First-principles data

| formula | symmetry | method | result |
|---|---|---|---|
| Sc8Cu2Ga | C2/m | r2SCAN | average Cu Bader charge -1.66 e; average Ga Bader charge -2.28 e |
| CrRh2Al8 | Immm | r2SCAN | average Cr Bader charge -0.94 e; average Rh Bader charge -4.19 e; average Al Bader charge 1.17 e |
| UNpFeIr | F-43m | r2SCAN | average U Bader charge 0.83 e; average Np Bader charge 0.47 e; average Fe Bader charge 0.09 e; average Ir Bader charge -1.39 e |
| BaNi5As2 | Immm | r2SCAN | average Ba Bader charge 1.18 e; average Ni Bader charge -0.03 e; average As Bader charge -0.51 e |
| Cs5LiAs2 | P63/mmc | r2SCAN+rVV10 | average Cs Bader charge 0.64 e; average Li Bader charge 0.84 e; average As Bader charge -2.02 e |
| Ba4Ag4Si2Te9 | Pbam | r2SCAN+rVV10 | average Ag Bader charge 0.14 e; average Ba Bader charge 1.42 e; average Si Bader charge 0.70 e; average Te Bader charge -0.85 e |
| BaAgAlSn2 | I-4m2 | r2SCAN | average Ba Bader charge 1.27 e; average Ag Bader charge -0.43 e; average Al Bader charge 0.81 e; average Sn Bader charge -0.82 e |
| KNaPbCl6 | P-31c | r2SCAN+rVV10 | average K Bader charge 0.88 e; average Na Bader charge 0.88 e; average Pb Bader charge 1.78 e; average Cl Bader charge -0.59 e |
| (O2)Zn2F5 | Cmmm | r2SCAN | average Zn Bader charge 1.57 e; average O Bader charge 0.22 e; average F Bader charge -0.72 e |
| LiMgScF6 | P42nm | r2SCAN | average Li Bader charge 0.93 e; average Mg Bader charge 1.80 e; average Sc Bader charge 2.26 e; average F Bader charge -0.83 e |
| C10H4Cl4O2 | I41/a | r2SCAN+rVV10 | average C Bader charge 0.13 e; average H Bader charge 0.43 e; average O Bader charge -1.16 e; average Cl Bader charge -0.18 e |
| Zn2GaAl3 | P63/mmc | r2SCAN | average Zn Bader charge -0.44 e; average Ga Bader charge -0.45 e; average Al Bader charge 0.44 e |
| YAu2Zn6 | P4/mmm | r2SCAN | average Y Bader charge 1.86 e; average Au Bader charge -1.21 e; average Zn Bader charge 0.09 e |
| Pd5AuBi | P4/mmm | r2SCAN | average Pd Bader charge -0.10 e; average Au Bader charge -0.17 e; average Bi Bader charge 0.65 e |
| Rh2ZnIn2 | Immm | r2SCAN | average Rh Bader charge -0.78 e; average Zn Bader charge 0.34 e; average In Bader charge 0.61 e |
| CaZn2 | Fd-3m | r2SCAN | average Ca Bader charge 1.29 e; average Zn Bader charge -0.65 e |
| Sr2Zn5Ge3 | Ibam | r2SCAN | average Sr Bader charge 1.38 e; average Zn Bader charge -0.04 e; average Ge Bader charge -0.85 e |
| Ac2RhBr | R-3m | r2SCAN+rVV10 | average Ac Bader charge 1.50 e; average Rh Bader charge -2.11 e; average Br Bader charge -0.89 e |
| MnFeSi | P-62m | r2SCAN | average Mn Bader charge 0.55 e; average Fe Bader charge -0.13 e; average Si Bader charge -0.42 e |
| β-ThCl4 | - | r2SCAN+rVV10 | average Th Bader charge 2.64 e; average Cl Bader charge -0.66 e |
| BaMg6Ga4 | P-6m2 | r2SCAN | average Ba Bader charge 1.11 e; average Mg Bader charge 1.41 e; average Ga Bader charge -2.39 e |
| RbK3Tl4Br8 | R-3m | r2SCAN+rVV10 | average Rb Bader charge 0.83 e; average K Bader charge 0.84 e; average Tl Bader charge 0.67 e; average Br Bader charge -0.75 e |
| La3Tl | Pm-3m | r2SCAN | average La Bader charge 0.60 e; average Tl Bader charge -1.80 e |
| InAlO3 | P63/mmc | r2SCAN | average In Bader charge 1.98 e; average Al Bader charge 2.58 e; average O Bader charge -1.52 e |
| CuAu5Ga4 | C2/m | r2SCAN | average Cu Bader charge -0.22 e; average Au Bader charge -0.44 e; average Ga Bader charge 0.60 e |
| Ti2VPt | Ama2 | r2SCAN | average Ti Bader charge 1.07 e; average V Bader charge 0.46 e; average Pt Bader charge -2.60 e |
| C10H15CuN3O4 | P-1 | r2SCAN+rVV10 | average N Bader charge -1.29 e; average H Bader charge 0.09 e; average Cu Bader charge 1.19 e; average C Bader charge 0.63 e; average O Bader charge -1.22 e |
| CaPdSb | P-6m2 | r2SCAN | average Ca Bader charge 1.42 e; average Pd Bader charge -0.81 e; average Sb Bader charge -0.61 e |
| MgCo2S4 | Fd-3m | r2SCAN | average Mg Bader charge 1.66 e; average Co Bader charge 0.84 e; average S Bader charge -0.84 e |
| Ti2MnPt2CuGa2 | P-4m2 | r2SCAN | average Ti Bader charge 1.43 e; average Mn Bader charge 0.30 e; average Pt Bader charge -1.67 e; average Cu Bader charge -0.25 e; average Ga Bader charge 0.22 e |
| Sc5CSe2 | Pbam | r2SCAN | average Sc Bader charge 1.19 e; average C Bader charge -2.47 e; average Se Bader charge -1.75 e |
| RbMo(SO4)2 | P-3 | r2SCAN+U | average Rb Bader charge 0.92 e; average Mo Bader charge 2.15 e; average S Bader charge 4.10 e; average O Bader charge -1.41 e |